Calculated properties

Calculations on the reaction O-H* + HfCp2Cl2 → O-Hf(C5H5)Cl2* + CpH (HfCp2Cl2 = dichlorobis(cyclopentadienyl)hafnium) at a full inhibitor layer of aniline (bound by aniline + OH* → C6H6N* + H2O; 4.2 per nm²), less one molecule per cell, on amorphous HfO₂ film surface with an areal OH density of 6.7/nm² (1.19 nm² supercell) with r2SCAN+rVV10 (remark: not checked against measurements; from a constrained structure, not a true saddle; one patch of a glass that a learned potential made) yield a transition-state energy relative to the separated reactants of 1.52 eV, an energy barrier with respect to the adsorbed state of 2.43 eV and a ΔETS = ETS(with inhibitor) − ETS(without inhibitor), best site on each surface of 2.23 eV.